{"compound": "tetragonal ZnTi2Zr3", "space_group": "No. 123", "method": "r²SCAN", "lattice constant a [Å]": 3.116, "lattice constant c [Å]": 12.24, "density [g/cm³]": 6.075, "mean distance to the nearest neighbour [Å]": 2.983}
{"compound": "tetragonal Al4NiCuRh6", "space_group": "No. 139", "method": "r²SCAN", "lattice constant a [Å]": 4.197, "lattice constant c [Å]": 17.71, "density [g/cm³]": 9.025, "mean distance to the nearest neighbour [Å]": 2.546, "shortest distance from Cu to its first shell of neighbours [Å]": 2.570, "longest distance from Cu to its first shell of neighbours [Å]": 2.968}
{"compound": "hexagonal GaNaSi", "space_group": "No. 194", "method": "HSE", "lattice constant a [Å]": 4.112, "lattice constant c [Å]": 9.389, "density [g/cm³]": 2.918, "mean distance to the nearest neighbour [Å]": 2.695}
{"compound": "trigonal In6NP4As", "space_group": "No. 156", "method": "r²SCAN", "lattice constant a [Å]": 4.098, "lattice constant c [Å]": 20.15, "density [g/cm³]": 5.110, "mean distance to the nearest neighbour [Å]": 2.468}
{"compound": "trigonal AlGaInAs3", "space_group": "No. 156", "system": "under uniaxial strain of +3% in the [0001] direction", "method": "r²SCAN", "lattice constant a [Å]": 4.086, "lattice constant c [Å]": 10.41, "density [g/cm³]": 4.813, "mean distance to the nearest neighbour [Å]": 2.511, "shortest distance from In to its first shell of neighbours [Å]": 2.592, "longest distance from In to its first shell of neighbours [Å]": 2.685}
{"compound": "orthorhombic BiZnSrNa", "space_group": "No. 44", "method": "r²SCAN", "lattice constant a [Å]": 5.518, "lattice constant b [Å]": 5.519, "lattice constant c [Å]": 7.804, "density [g/cm³]": 5.379, "mean distance to the nearest neighbour [Å]": 3.378, "mean distance from Bi to its 8 nearest neighbours [Å]": 3.379}
{"compound": "MgAl2TiO6", "space_group": "R3", "system": "-3.6% uniaxial strain along [0001]", "method": "HSE", "lattice constant a [Å]": 4.945, "lattice constant c [Å]": 12.77, "density [g/cm³]": 4.091, "mean distance to the nearest neighbour [Å]": 1.877, "shortest distance from Ti to its first shell of neighbours [Å]": 1.894, "longest distance from Ti to its first shell of neighbours [Å]": 2.024}
{"compound": "MgMnP", "space_group": "P4/nmm", "method": "r²SCAN", "lattice constant a [Å]": 3.711, "lattice constant c [Å]": 6.335, "density [g/cm³]": 4.196, "mean distance to the nearest neighbour [Å]": 2.484}